DFT results

Nb3Fe3C [Fd-3m], temperature: 300 by r2SCAN → Γ_4ph/Γ_total of heat-carrying phonons at 300 K (r2SCAN, BTE) 4.0 %, MFP below which phonons contribute 50% of κ_lat at 300 K (r²SCAN, BTE) 82.8 nm
Mn2Co4AlSi [R-3m, #166] by r2SCAN → calculated bandgap energy 0.00 eV